First-principles data

1. amorphous InGaZnO4 of low density (4.75 g/cm³), Ga atom (neighbours O at 1.86, 1.86 and 1.89 Å; H at 1.57 Å; nearest metal In at 2.97 Å; 1.57 Å from the defect) at an O vacancy holding one H (charge +1; as H on metal; the missing O was bonded to 2 In and 1 Ga; nearest metals Ga at 1.7 Å, In at 2.1 Å, Zn at 3.3 Å, In at 3.4 Å and In at 3.6 Å): r2SCAN ΔSCF (remark: not checked against measurements; a learned potential made the glass; includes a lasting rearrangement of the glass; without the cell's charged background, about 0.2 eV higher per unit of positive charge) ΔE_B(Ga 2p) with respect to the pristine-film Ga average -0.09 eV